Formula & Space group & Method & Volume [Å³ per atom] \\
\hline
AgZn$_{3}$Cd$_{6}$Sr & P$\bar{6}$m2, hexagonal & r2SCAN & 21 \\